Relaxed structures from a DFT study of Ir(CH2CHCH2) adsorbed on Si-terminated IrSi(011) (axes b < a < c) precovered with 15.3 Si per nm²

They can include metastable forms and reference structures, such as a clean host or a free molecule. Learned potentials proposed many of the starting structures, and made any amorphous part.

A slab (C3H5Ir49Si72), relaxed in rev-vdW-DF2 with the first 48 atoms held:
129
Lattice="13.176 0 0 -5.5698 11.9409 0 0 0 27.5" pbc="T T F"
Si 6.923 2.416 6
Si -0.296 2.818 6
Si 2.237 5.401 6
Si 8.194 5.803 6
Si -2.449 8.386 6
Si 3.507 8.788 6
Si 6.04 11.371 6
Si -1.179 11.774 6
Ir 0.398 0.6 6.788
Ir 4.62 2.107 6.788
Ir 8.888 3.585 6.788
Ir -0.066 5.092 6.788
Ir 4.201 6.571 6.788
Ir 8.423 8.078 6.788
Ir -0.485 9.556 6.788
Ir 3.737 11.063 6.788
Ir 6.696 0.194 7.05
Ir 10.963 1.672 7.05
Ir 2.009 3.179 7.05
Ir 6.277 4.657 7.05
Ir -2.677 6.164 7.05
Ir 1.59 7.643 7.05
Ir 5.812 9.15 7.05
Ir -3.096 10.628 7.05
Si 2.703 0.961 7.837
Si 8.66 1.364 7.837
Si 11.193 3.947 7.837
Si 3.973 4.349 7.837
Si 6.506 6.932 7.837
Si -0.713 7.334 7.837
Si 1.82 9.917 7.837
Si 7.777 10.319 7.837
Si 12.434 0.724 8.916
Si 5.215 1.126 8.916
Si 7.747 3.709 8.916
Si 0.528 4.111 8.916
Si 3.061 6.694 8.916
Si 9.018 7.096 8.916
Si -1.625 9.68 8.916
Si 4.331 10.082 8.916
Ir 10.131 0.415 9.704
Ir 1.222 1.894 9.704
Ir 5.444 3.401 9.704
Ir 9.712 4.879 9.704
Ir 0.758 6.386 9.704
Ir 5.025 7.864 9.704
Ir -3.929 9.371 9.704
Ir 0.339 10.849 9.704
Ir 2.436 8.952 9.925
Ir 3.326 0.009 9.988
Ir 7.537 1.515 9.999
Ir -1.366 2.976 9.992
Ir 2.833 4.478 9.994
Ir 7.122 5.966 10.012
Ir -1.847 7.474 10.012
Ir 6.638 10.455 9.973
Si 3.479 2.297 10.721
Si 9.515 2.659 10.71
Si -1.206 5.274 10.715
Si 7.282 8.26 10.705
Si 0.137 8.638 10.669
Si 2.618 11.228 10.69
Si -4.53 11.607 10.651
Si 4.821 5.631 10.753
Si 0.105 1.975 11.814
Si 6.048 2.402 11.845
Si 1.326 5.306 11.801
Si 3.898 7.943 11.812
Si -3.331 8.285 11.843
Si -0.827 10.904 11.817
Si 5.113 11.319 11.807
Si 8.584 4.948 11.863
Ir 1.553 7.626 12.418
Ir -3.122 10.579 12.536
Ir 6.673 0.157 12.584
Ir 4.073 1.185 12.733
Ir 10.973 1.645 12.655
Ir -0.62 4.145 12.736
Ir 6.228 4.67 12.667
Ir -2.672 6.117 12.741
Ir 7.855 7.133 12.731
Ir 5.797 9.116 12.683
Ir 7.412 11.582 12.699
Ir 8.318 2.688 12.822
Ir -1.054 8.625 12.805
Ir 3.182 10.153 12.765
Ir 1.994 3.158 12.874
Ir 3.575 5.727 12.903
Si 1.814 0.78 13.549
Si 0.913 9.88 13.524
Si 9.097 0.438 13.573
Si 4.364 3.471 13.607
Si 10.336 3.849 13.643
Si -0.218 6.429 13.641
Si 5.582 6.88 13.637
Si 8.177 9.407 13.562
Si 12.186 1 14.564
Si 2.274 7.02 14.602
Si 6.3 0.313 14.98
Si 2.461 4.501 14.991
Si 5.15 9.039 15.038
Si -2.948 10.634 14.963
Si 0.927 2.38 15.129
Si 6.247 4.775 15.115
Si 10.036 6.231 15.117
Si 2.843 9.218 15.09
Si 4.313 1.48 15.249
Si 8.293 3.527 15.159
Si -0.622 4.156 15.208
Si 8.05 7.409 15.227
Si -0.986 9.417 15.176
Si 6.733 10.714 15.247
Si 8.276 1.277 15.585
Si -1.259 7.293 15.902
Ir 0.664 5.967 15.993
Si 4.425 3.641 16.149
Si 2.304 0.728 16.185
Si 10.32 4.157 16.193
Si 5.92 6.959 16.158
Si 8.557 9.515 16.151
Si 0.962 10.231 16.167
H 2.486 7.646 17.685
C 1.547 7.104 17.814
H 2.556 5.176 17.931
C 0.387 4.955 18.021
C 1.595 5.698 17.982
H 0.444 3.864 18.05
H 0.726 7.682 18.243
H -0.51 5.389 18.468

A slab (C3H5Ir49Si72), relaxed in rev-vdW-DF2 with the first 48 atoms held:
129
Lattice="13.176 0 0 -5.5698 11.9409 0 0 0 27.5" pbc="T T F"
Si 6.923 2.416 6
Si -0.296 2.818 6
Si 2.237 5.401 6
Si 8.194 5.803 6
Si -2.449 8.386 6
Si 3.507 8.788 6
Si 6.04 11.371 6
Si -1.179 11.774 6
Ir 0.398 0.6 6.788
Ir 4.62 2.107 6.788
Ir 8.888 3.585 6.788
Ir -0.066 5.092 6.788
Ir 4.201 6.571 6.788
Ir 8.423 8.078 6.788
Ir -0.485 9.556 6.788
Ir 3.737 11.063 6.788
Ir 6.696 0.194 7.05
Ir 10.963 1.672 7.05
Ir 2.009 3.179 7.05
Ir 6.277 4.657 7.05
Ir -2.677 6.164 7.05
Ir 1.59 7.643 7.05
Ir 5.812 9.15 7.05
Ir -3.096 10.628 7.05
Si 2.703 0.961 7.837
Si 8.66 1.364 7.837
Si 11.193 3.947 7.837
Si 3.973 4.349 7.837
Si 6.506 6.932 7.837
Si -0.713 7.334 7.837
Si 1.82 9.917 7.837
Si 7.777 10.319 7.837
Si 12.434 0.724 8.916
Si 5.215 1.126 8.916
Si 7.747 3.709 8.916
Si 0.528 4.111 8.916
Si 3.061 6.694 8.916
Si 9.018 7.096 8.916
Si -1.625 9.68 8.916
Si 4.331 10.082 8.916
Ir 10.131 0.415 9.704
Ir 1.222 1.894 9.704
Ir 5.444 3.401 9.704
Ir 9.712 4.879 9.704
Ir 0.758 6.386 9.704
Ir 5.025 7.864 9.704
Ir -3.929 9.371 9.704
Ir 0.339 10.849 9.704
Ir -1.373 2.973 9.925
Ir 2.83 4.46 9.925
Ir 6.646 10.447 9.938
Ir 3.314 0.011 10.012
Ir 7.536 1.511 9.996
Ir 7.11 5.965 10.048
Ir -1.837 7.52 10.045
Ir 2.438 8.958 9.965
Si -1.222 5.31 10.588
Si 3.496 2.304 10.708
Si 9.506 2.678 10.709
Si 7.317 8.253 10.74
Si 0.182 8.631 10.711
Si 4.793 5.612 10.829
Si 2.63 11.221 10.768
Si -4.563 11.584 10.773
Si 0.168 1.943 11.797
Si 1.452 5.393 11.756
Si 3.918 7.979 11.83
Si -0.804 10.945 11.841
Si 5.174 11.347 11.802
Si 6.094 2.494 11.868
Si 8.618 5.045 11.869
Si -3.335 8.378 11.889
Ir 10.975 1.673 12.508
Ir -0.586 4.111 12.481
Ir 1.601 7.657 12.612
Ir 5.874 9.203 12.607
Ir -3.108 10.665 12.632
Ir 6.745 0.219 12.662
Ir 4.106 1.209 12.725
Ir 2.079 3.244 12.772
Ir -2.607 6.207 12.835
Ir -1.036 8.666 12.801
Ir 8.399 2.768 12.87
Ir 6.285 4.734 12.931
Ir 7.886 7.228 12.877
Ir 3.242 10.186 12.926
Ir 7.462 11.768 12.943
Ir 3.652 5.806 13.023
Si -0.234 6.307 13.499
Si 9.122 0.535 13.579
Si 4.403 3.456 13.634
Si 10.482 3.866 13.584
Si 0.885 9.945 13.585
Si 5.607 7.029 13.726
Si 8.198 9.526 13.667
Si 1.874 0.954 13.751
Si 0.283 3.338 14.572
Si 11.937 1.432 14.726
Si 2.057 6.787 14.801
Si 4.888 9.345 14.821
Si 7.836 4.026 14.861
Si 2.469 4.438 14.945
Si 9.346 5.882 14.945
Si 6.495 0.432 15.109
Si -2.967 10.609 15.093
Si 4.372 1.414 15.226
Si 2.576 9.021 15.216
Si -1.172 9.166 15.211
Si 6.619 10.918 15.206
Si 5.799 4.997 15.425
Si -1.676 6.838 15.389
Si 7.807 7.562 15.442
Si 8.476 1.737 15.536
Si 11.122 4.154 15.912
Ir 0.237 5.387 15.91
Si 2.274 0.78 16.096
Si 5.599 7.261 16.21
Si 8.37 9.67 16.229
Si 0.762 10.203 16.157
Si 4.186 3.533 16.281
Si 10.595 1.96 16.792
H 1.354 3.454 17.772
C 0.631 4.272 17.825
C 0.14 6.654 17.837
H 0.471 7.693 17.79
C 1.101 5.614 17.906
H 2.172 5.837 17.885
H -0.331 4.014 18.275
H -0.854 6.491 18.261

A slab (C3H5Ir49Si72), relaxed in rev-vdW-DF2 with the first 48 atoms held:
129
Lattice="13.176 0 0 -5.5698 11.9409 0 0 0 27.5" pbc="T T F"
Si 6.923 2.416 6
Si -0.296 2.818 6
Si 2.237 5.401 6
Si 8.194 5.803 6
Si -2.449 8.386 6
Si 3.507 8.788 6
Si 6.04 11.371 6
Si -1.179 11.774 6
Ir 0.398 0.6 6.788
Ir 4.62 2.107 6.788
Ir 8.888 3.585 6.788
Ir -0.066 5.092 6.788
Ir 4.201 6.571 6.788
Ir 8.423 8.078 6.788
Ir -0.485 9.556 6.788
Ir 3.737 11.063 6.788
Ir 6.696 0.194 7.05
Ir 10.963 1.672 7.05
Ir 2.009 3.179 7.05
Ir 6.277 4.657 7.05
Ir -2.677 6.164 7.05
Ir 1.59 7.643 7.05
Ir 5.812 9.15 7.05
Ir -3.096 10.628 7.05
Si 2.703 0.961 7.837
Si 8.66 1.364 7.837
Si 11.193 3.947 7.837
Si 3.973 4.349 7.837
Si 6.506 6.932 7.837
Si -0.713 7.334 7.837
Si 1.82 9.917 7.837
Si 7.777 10.319 7.837
Si 12.434 0.724 8.916
Si 5.215 1.126 8.916
Si 7.747 3.709 8.916
Si 0.528 4.111 8.916
Si 3.061 6.694 8.916
Si 9.018 7.096 8.916
Si -1.625 9.68 8.916
Si 4.331 10.082 8.916
Ir 10.131 0.415 9.704
Ir 1.222 1.894 9.704
Ir 5.444 3.401 9.704
Ir 9.712 4.879 9.704
Ir 0.758 6.386 9.704
Ir 5.025 7.864 9.704
Ir -3.929 9.371 9.704
Ir 0.339 10.849 9.704
Ir 3.324 0.012 9.986
Ir 7.526 1.506 9.996
Ir -1.373 3.001 9.983
Ir 2.841 4.512 9.954
Ir 7.123 5.968 10.022
Ir -1.845 7.489 10.041
Ir 2.426 8.943 9.992
Ir 6.644 10.45 9.961
Si 3.51 2.307 10.671
Si 9.503 2.67 10.673
Si -1.19 5.286 10.71
Si 4.848 5.614 10.734
Si 7.307 8.246 10.737
Si 0.186 8.607 10.744
Si -4.54 11.602 10.672
Si 2.604 11.221 10.778
Si 0.065 1.975 11.785
Si 8.588 5.006 11.84
Si 1.341 5.473 11.829
Si 3.828 7.943 11.826
Si -0.804 10.977 11.825
Si 5.09 11.299 11.79
Si 6.025 2.477 11.862
Si -3.361 8.31 11.875
Ir 10.957 1.636 12.533
Ir 1.995 3.142 12.528
Ir 5.79 9.12 12.575
Ir -3.141 10.649 12.556
Ir 6.693 0.233 12.686
Ir 4.08 1.234 12.724
Ir -1.12 8.693 12.746
Ir 7.377 11.636 12.726
Ir 8.318 2.689 12.769
Ir -0.569 4.215 12.78
Ir 3.568 5.69 12.78
Ir 1.579 7.722 12.819
Ir 6.26 4.707 12.852
Ir -2.637 6.13 12.868
Ir 7.853 7.208 12.892
Ir 3.202 10.229 12.943
Si 1.783 0.913 13.499
Si 10.331 3.766 13.535
Si 4.269 3.517 13.607
Si -0.357 6.535 13.622
Si 5.496 6.923 13.648
Si 8.17 9.49 13.62
Si 0.805 9.995 13.6
Si 9.109 0.537 13.673
Si 12.011 0.981 14.608
Si 0.932 3.592 14.653
Si 7.903 3.994 14.814
Si 4.737 9.132 14.789
Si 9.116 6.002 14.851
Si 6.209 0.659 15.032
Si -3.064 10.594 15.035
Si 2.618 5.125 15.064
Si 6.436 10.657 15.124
Si -1.135 9.254 15.168
Si 4.073 1.62 15.267
Si 5.859 4.932 15.341
Si 1.58 7.187 15.29
Si 2.462 9.326 15.32
Si 8.215 1.767 15.514
Si -1.589 3.714 15.474
Si 7.598 7.579 15.479
Si -1.872 6.023 15.566
Si 1.923 0.845 15.821
Si 5.397 7.157 16.174
Si 8.276 9.661 16.204
Si 0.602 10.543 16.169
Ir -0.069 2.174 16.297
Si 4.111 3.754 16.287
Si -0.414 7.508 16.582
C 12.56 1.096 18.208
C 0.779 3.12 18.209
H 11.565 0.649 18.256
H 0.847 4.208 18.257
C -0.48 2.499 18.421
H 1.698 2.579 18.437
H 0.209 0.43 18.465
H -1.369 3.112 18.59

A slab (C3H5Ir49Si72), relaxed in rev-vdW-DF2 with the first 48 atoms held:
129
Lattice="13.176 0 0 -5.5698 11.9409 0 0 0 27.5" pbc="T T F"
Si 6.923 2.416 6
Si -0.296 2.818 6
Si 2.237 5.401 6
Si 8.194 5.803 6
Si -2.449 8.386 6
Si 3.507 8.788 6
Si 6.04 11.371 6
Si -1.179 11.774 6
Ir 0.398 0.6 6.788
Ir 4.62 2.107 6.788
Ir 8.888 3.585 6.788
Ir -0.066 5.092 6.788
Ir 4.201 6.571 6.788
Ir 8.423 8.078 6.788
Ir -0.485 9.556 6.788
Ir 3.737 11.063 6.788
Ir 6.696 0.194 7.05
Ir 10.963 1.672 7.05
Ir 2.009 3.179 7.05
Ir 6.277 4.657 7.05
Ir -2.677 6.164 7.05
Ir 1.59 7.643 7.05
Ir 5.812 9.15 7.05
Ir -3.096 10.628 7.05
Si 2.703 0.961 7.837
Si 8.66 1.364 7.837
Si 11.193 3.947 7.837
Si 3.973 4.349 7.837
Si 6.506 6.932 7.837
Si -0.713 7.334 7.837
Si 1.82 9.917 7.837
Si 7.777 10.319 7.837
Si 12.434 0.724 8.916
Si 5.215 1.126 8.916
Si 7.747 3.709 8.916
Si 0.528 4.111 8.916
Si 3.061 6.694 8.916
Si 9.018 7.096 8.916
Si -1.625 9.68 8.916
Si 4.331 10.082 8.916
Ir 10.131 0.415 9.704
Ir 1.222 1.894 9.704
Ir 5.444 3.401 9.704
Ir 9.712 4.879 9.704
Ir 0.758 6.386 9.704
Ir 5.025 7.864 9.704
Ir -3.929 9.371 9.704
Ir 0.339 10.849 9.704
Ir 6.642 10.457 9.938
Ir 3.321 0.013 10.002
Ir 7.53 1.504 9.995
Ir -1.351 3.01 9.977
Ir 2.825 4.497 9.983
Ir 7.109 5.958 10.022
Ir -1.838 7.491 10.02
Ir 2.422 8.935 9.973
Si 3.476 2.316 10.7
Si 9.52 2.662 10.661
Si -1.197 5.292 10.723
Si 4.827 5.618 10.743
Si 7.303 8.262 10.689
Si 0.185 8.597 10.741
Si -4.555 11.599 10.708
Si 2.613 11.214 10.764
Si 0.158 2.012 11.824
Si 6.04 2.474 11.845
Si 8.56 4.969 11.829
Si 1.358 5.49 11.845
Si 3.854 7.974 11.826
Si -0.794 10.965 11.827
Si 5.142 11.328 11.792
Si -3.357 8.305 11.856
Ir 10.997 1.654 12.467
Ir 5.826 9.158 12.554
Ir -3.121 10.608 12.587
Ir 6.708 0.229 12.691
Ir 4.086 1.221 12.714
Ir 8.305 2.678 12.743
Ir -2.691 6.112 12.733
Ir 7.845 7.159 12.741
Ir 2.033 3.248 12.821
Ir -0.583 4.19 12.764
Ir 3.627 5.753 12.796
Ir -1.089 8.702 12.759
Ir 7.441 11.691 12.823
Ir 6.271 4.713 12.861
Ir 1.616 7.731 12.864
Ir 3.239 10.23 12.892
Si 10.344 3.76 13.539
Si 9.141 0.536 13.579
Si 1.888 0.818 13.566
Si 4.367 3.498 13.61
Si -0.43 6.542 13.57
Si 5.559 6.965 13.639
Si 8.142 9.457 13.576
Si 0.853 9.985 13.604
Si 11.938 1.318 14.689
Si 7.882 4.175 14.727
Si 4.964 9.237 14.826
Si 2.4 4.599 14.893
Si 0.935 2.473 15.017
Si -2.976 10.542 15.034
Si 6.47 0.512 15.109
Si 9.729 5.77 15.107
Si 2.623 9.035 15.114
Si 4.368 1.548 15.218
Si -0.279 4.555 15.157
Si 1.644 6.895 15.182
Si 8.024 7.431 15.235
Si -1.033 9.197 15.237
Si 6.621 10.881 15.173
Si 8.376 1.906 15.389
Si 5.812 5.028 15.388
Si 10.532 3.083 15.848
Si 2.337 0.77 16.094
Si -0.571 6.985 16.106
Si 5.817 7.273 16.146
Si 8.376 9.578 16.135
Si 0.864 10.308 16.158
Si 4.123 3.678 16.266
Ir -1.841 5.09 16.806
H 9.04 5.772 18.503
C 10.127 5.856 18.552
C -0.868 4.759 18.834
H -2.665 6.854 18.767
C 10.889 4.709 18.911
H -0.296 3.842 18.982
H 10.387 3.753 19.073
H -0.345 5.686 19.073

A slab (C3H5Ir49Si72), relaxed in rev-vdW-DF2 with the first 48 atoms held:
129
Lattice="13.176 0 0 -5.5698 11.9409 0 0 0 27.5" pbc="T T F"
Si 6.923 2.416 6
Si -0.296 2.818 6
Si 2.237 5.401 6
Si 8.194 5.803 6
Si -2.449 8.386 6
Si 3.507 8.788 6
Si 6.04 11.371 6
Si -1.179 11.774 6
Ir 0.398 0.6 6.788
Ir 4.62 2.107 6.788
Ir 8.888 3.585 6.788
Ir -0.066 5.092 6.788
Ir 4.201 6.571 6.788
Ir 8.423 8.078 6.788
Ir -0.485 9.556 6.788
Ir 3.737 11.063 6.788
Ir 6.696 0.194 7.05
Ir 10.963 1.672 7.05
Ir 2.009 3.179 7.05
Ir 6.277 4.657 7.05
Ir -2.677 6.164 7.05
Ir 1.59 7.643 7.05
Ir 5.812 9.15 7.05
Ir -3.096 10.628 7.05
Si 2.703 0.961 7.837
Si 8.66 1.364 7.837
Si 11.193 3.947 7.837
Si 3.973 4.349 7.837
Si 6.506 6.932 7.837
Si -0.713 7.334 7.837
Si 1.82 9.917 7.837
Si 7.777 10.319 7.837
Si 12.434 0.724 8.916
Si 5.215 1.126 8.916
Si 7.747 3.709 8.916
Si 0.528 4.111 8.916
Si 3.061 6.694 8.916
Si 9.018 7.096 8.916
Si -1.625 9.68 8.916
Si 4.331 10.082 8.916
Ir 10.131 0.415 9.704
Ir 1.222 1.894 9.704
Ir 5.444 3.401 9.704
Ir 9.712 4.879 9.704
Ir 0.758 6.386 9.704
Ir 5.025 7.864 9.704
Ir -3.929 9.371 9.704
Ir 0.339 10.849 9.704
Ir -1.372 2.983 9.938
Ir 2.429 8.959 9.936
Ir 6.649 10.462 9.95
Ir 3.32 0.012 10.003
Ir 7.532 1.504 10
Ir 2.831 4.489 9.964
Ir 7.105 5.966 10.028
Ir -1.837 7.481 10.009
Si 3.486 2.31 10.696
Si 9.518 2.668 10.675
Si -1.177 5.251 10.732
Si 7.315 8.258 10.716
Si 0.146 8.634 10.706
Si -4.546 11.601 10.735
Si 4.805 5.63 10.78
Si 2.625 11.208 10.775
Si 0.126 2.012 11.805
Si 6.039 2.456 11.84
Si 8.553 4.986 11.819
Si 1.36 5.423 11.798
Si 3.898 7.999 11.804
Si -0.8 10.943 11.842
Si 5.158 11.35 11.801
Si -3.334 8.344 11.873
Ir 10.989 1.688 12.508
Ir 1.599 7.73 12.533
Ir 5.85 9.178 12.571
Ir -3.103 10.638 12.607
Ir 6.717 0.202 12.679
Ir 4.081 1.206 12.716
Ir 2.046 3.219 12.736
Ir -2.677 6.124 12.675
Ir 8.299 2.702 12.751
Ir 6.239 4.736 12.845
Ir 7.871 7.202 12.819
Ir -1.067 8.659 12.846
Ir -0.547 4.271 12.881
Ir 3.612 5.792 12.932
Ir 3.252 10.221 12.947
Ir 7.447 11.709 12.85
Si 9.121 0.557 13.589
Si 4.395 3.449 13.606
Si 10.374 3.795 13.605
Si -0.356 6.535 13.622
Si 8.183 9.502 13.631
Si 0.88 9.941 13.595
Si 1.854 0.885 13.703
Si 5.581 7.014 13.672
Si 11.98 1.298 14.706
Si 0.455 2.999 14.676
Si 7.832 4.163 14.705
Si 2.056 6.801 14.677
Si 9.434 5.937 14.829
Si 4.92 9.344 14.801
Si 2.514 4.447 14.86
Si 6.43 0.425 15.099
Si -2.901 10.534 15.062
Si 4.33 1.423 15.219
Si 2.598 9.017 15.214
Si 6.644 10.919 15.234
Si -1.112 9.037 15.303
Si 8.295 1.898 15.394
Si 5.787 5.021 15.377
Si 7.849 7.553 15.383
Ir 0.311 5.279 15.604
Si 10.495 2.899 15.877
Si 2.253 0.722 16.068
Si 4.188 3.556 16.246
Si 5.634 7.276 16.159
Si 8.412 9.653 16.198
Si 0.798 10.222 16.154
Si -2.096 5.164 16.343
Si -0.957 7.134 16.777
H 2.184 5.966 17.554
H 1.34 3.668 17.673
C 0.626 4.494 17.714
C 1.105 5.824 17.675
H -0.312 4.266 18.228
C 0.325 7.008 18.199
H 0.952 7.909 18.249
H -0.133 6.837 19.184

A slab (C3H5Ir49Si72), relaxed in rev-vdW-DF2 with the first 48 atoms held:
129
Lattice="13.176 0 0 -5.5698 11.9409 0 0 0 27.5" pbc="T T F"
Si 6.923 2.416 6
Si -0.296 2.818 6
Si 2.237 5.401 6
Si 8.194 5.803 6
Si -2.449 8.386 6
Si 3.507 8.788 6
Si 6.04 11.371 6
Si -1.179 11.774 6
Ir 0.398 0.6 6.788
Ir 4.62 2.107 6.788
Ir 8.888 3.585 6.788
Ir -0.066 5.092 6.788
Ir 4.201 6.571 6.788
Ir 8.423 8.078 6.788
Ir -0.485 9.556 6.788
Ir 3.737 11.063 6.788
Ir 6.696 0.194 7.05
Ir 10.963 1.672 7.05
Ir 2.009 3.179 7.05
Ir 6.277 4.657 7.05
Ir -2.677 6.164 7.05
Ir 1.59 7.643 7.05
Ir 5.812 9.15 7.05
Ir -3.096 10.628 7.05
Si 2.703 0.961 7.837
Si 8.66 1.364 7.837
Si 11.193 3.947 7.837
Si 3.973 4.349 7.837
Si 6.506 6.932 7.837
Si -0.713 7.334 7.837
Si 1.82 9.917 7.837
Si 7.777 10.319 7.837
Si 12.434 0.724 8.916
Si 5.215 1.126 8.916
Si 7.747 3.709 8.916
Si 0.528 4.111 8.916
Si 3.061 6.694 8.916
Si 9.018 7.096 8.916
Si -1.625 9.68 8.916
Si 4.331 10.082 8.916
Ir 10.131 0.415 9.704
Ir 1.222 1.894 9.704
Ir 5.444 3.401 9.704
Ir 9.712 4.879 9.704
Ir 0.758 6.386 9.704
Ir 5.025 7.864 9.704
Ir -3.929 9.371 9.704
Ir 0.339 10.849 9.704
Ir 2.436 8.956 9.94
Ir 6.642 10.453 9.942
Ir 3.315 0.008 9.995
Ir 7.532 1.503 9.993
Ir -1.365 2.998 9.975
Ir 2.83 4.476 9.953
Ir 7.1 5.96 10.036
Ir -1.837 7.493 10.006
Si 3.501 2.301 10.695
Si 9.498 2.669 10.698
Si -1.174 5.274 10.696
Si 7.304 8.256 10.717
Si 0.167 8.631 10.672
Si -4.559 11.596 10.735
Si 4.805 5.612 10.8
Si 2.622 11.211 10.77
Si 0.117 1.97 11.798
Si 8.532 4.988 11.832
Si 1.392 5.39 11.778
Si 3.899 7.973 11.811
Si -0.809 10.939 11.826
Si 5.145 11.331 11.796
Si 6.069 2.467 11.858
Si -3.366 8.345 11.852
Ir 10.963 1.663 12.501
Ir 1.593 7.698 12.539
Ir -2.677 6.139 12.627
Ir 5.836 9.171 12.592
Ir -3.119 10.631 12.584
Ir 6.727 0.2 12.663
Ir 4.092 1.186 12.709
Ir 2.048 3.18 12.731
Ir -0.536 4.232 12.786
Ir 7.853 7.198 12.825
Ir -1.086 8.643 12.757
Ir 8.359 2.737 12.86
Ir 6.254 4.716 12.907
Ir 3.228 10.189 12.935
Ir 7.435 11.705 12.85
Ir 3.616 5.765 12.952
Si 10.393 3.863 13.522
Si -0.361 6.507 13.529
Si 9.1 0.524 13.591
Si 4.388 3.427 13.619
Si 8.181 9.491 13.626
Si 0.847 9.925 13.562
Si 1.871 0.848 13.699
Si 5.573 6.991 13.7
Si 11.833 1.273 14.718
Si 0.435 2.874 14.654
Si 2.004 6.712 14.688
Si 7.864 4.093 14.845
Si 9.463 5.945 14.848
Si 4.848 9.274 14.813
Si 2.458 4.387 14.881
Si -2.956 10.519 15.049
Si 6.462 0.382 15.112
Si 4.347 1.38 15.212
Si -1.241 8.94 15.191
Si 2.523 8.935 15.177
Si 6.585 10.841 15.155
Si 5.791 4.975 15.406
Si 7.814 7.53 15.38
Si 8.411 1.762 15.514
Ir 0.131 5.123 15.493
Si 11.128 4.012 15.76
Si 2.256 0.705 16.073
Si -1.711 6.714 16.086
Si 0.688 10.103 16.086
Si 4.167 3.511 16.243
Si 5.612 7.231 16.188
Si 8.35 9.642 16.189
Si 10.537 1.935 16.767
H 0.912 6.893 17.631
C 0.535 4.769 17.677
C 0.139 6.12 17.672
H 1.597 4.527 17.768
C -1.262 6.584 17.95
H -0.148 4.016 18.079
H -1.859 5.83 18.482
H -1.304 7.546 18.475

A slab (Ir48Si72), relaxed in rev-vdW-DF2 with the first 48 atoms held:
120
Lattice="13.176 0 0 -5.5698 11.9409 0 0 0 27.5" pbc="T T F"
Si 6.923 2.416 6
Si -0.296 2.818 6
Si 2.237 5.401 6
Si 8.194 5.803 6
Si -2.449 8.386 6
Si 3.507 8.788 6
Si 6.04 11.371 6
Si -1.179 11.774 6
Ir 0.398 0.6 6.788
Ir 4.62 2.107 6.788
Ir 8.888 3.585 6.788
Ir -0.066 5.092 6.788
Ir 4.201 6.571 6.788
Ir 8.423 8.078 6.788
Ir -0.485 9.556 6.788
Ir 3.737 11.063 6.788
Ir 6.696 0.194 7.05
Ir 10.963 1.672 7.05
Ir 2.009 3.179 7.05
Ir 6.277 4.657 7.05
Ir -2.677 6.164 7.05
Ir 1.59 7.643 7.05
Ir 5.812 9.15 7.05
Ir -3.096 10.628 7.05
Si 2.703 0.961 7.837
Si 8.66 1.364 7.837
Si 11.193 3.947 7.837
Si 3.973 4.349 7.837
Si 6.506 6.932 7.837
Si -0.713 7.334 7.837
Si 1.82 9.917 7.837
Si 7.777 10.319 7.837
Si 12.434 0.724 8.916
Si 5.215 1.126 8.916
Si 7.747 3.709 8.916
Si 0.528 4.111 8.916
Si 3.061 6.694 8.916
Si 9.018 7.096 8.916
Si -1.625 9.68 8.916
Si 4.331 10.082 8.916
Ir 10.131 0.415 9.704
Ir 1.222 1.894 9.704
Ir 5.444 3.401 9.704
Ir 9.712 4.879 9.704
Ir 0.758 6.386 9.704
Ir 5.025 7.864 9.704
Ir -3.929 9.371 9.704
Ir 0.339 10.849 9.704
Ir -1.364 2.991 9.945
Ir 6.643 10.448 9.936
Ir 3.313 0.014 10.011
Ir 7.528 1.508 10
Ir 2.846 4.495 9.99
Ir 7.127 5.971 10.037
Ir -1.843 7.491 10.027
Ir 2.427 8.947 9.969
Si 3.477 2.31 10.72
Si 9.508 2.674 10.677
Si -1.194 5.277 10.67
Si 4.857 5.615 10.726
Si 7.324 8.255 10.724
Si 0.169 8.62 10.692
Si -4.566 11.603 10.746
Si 2.616 11.22 10.761
Si 0.153 1.987 11.822
Si 8.579 5.007 11.84
Si 1.358 5.383 11.788
Si 3.876 7.959 11.791
Si -0.824 10.946 11.833
Si 5.154 11.317 11.787
Si 6.038 2.462 11.872
Si -3.361 8.355 11.869
Ir 10.963 1.658 12.455
Ir 5.828 9.143 12.554
Ir -3.131 10.643 12.6
Ir 6.713 0.19 12.669
Ir 4.078 1.199 12.728
Ir -0.595 4.186 12.693
Ir 1.594 7.665 12.674
Ir -1.075 8.652 12.747
Ir 8.345 2.716 12.811
Ir 2.034 3.224 12.819
Ir 3.621 5.728 12.795
Ir -2.642 6.182 12.759
Ir 6.263 4.698 12.898
Ir 7.852 7.208 12.892
Ir 3.224 10.182 12.906
Ir 7.429 11.705 12.875
Si 10.365 3.839 13.545
Si 9.112 0.521 13.564
Si -0.291 6.413 13.557
Si 0.83 9.924 13.574
Si 1.829 0.913 13.734
Si 4.335 3.462 13.669
Si 5.541 6.965 13.667
Si 8.171 9.501 13.65
Si 11.919 1.284 14.65
Si 2.341 6.582 14.694
Si 0.324 3.114 14.799
Si 7.857 4.001 14.833
Si 9.161 6.012 14.761
Si 4.814 9.316 14.754
Si 6.471 0.337 15.119
Si 2.506 8.875 15.111
Si -2.967 10.514 15.054
Si 4.369 1.362 15.218
Si 2.306 4.265 15.151
Si -1.239 8.961 15.211
Si 6.559 10.847 15.175
Si 5.804 4.949 15.39
Si -1.746 6.565 15.405
Si 8.425 1.703 15.521
Si 7.643 7.58 15.494
Si -1.786 3.985 15.704
Si 2.276 0.683 16.076
Si 5.415 7.206 16.149
Si 0.713 10.053 16.106
Si 8.318 9.67 16.22
Si 4.229 3.477 16.285
Si 10.614 1.896 16.664
